Computed values

Crystal & Space group & Case & Functional & Magnitude of the Seebeck coefficient at an electron concentration of 10¹⁸ cm⁻³ in that model [μV/K] & Electron density-of-states effective mass (HSE06) [mₑ] \\
\hline
ZnSiSb$_2$ & I$\bar{4}$2d & carriers: electrons & PBEsol, with HSE06's band energies & 370 & 0.73 \\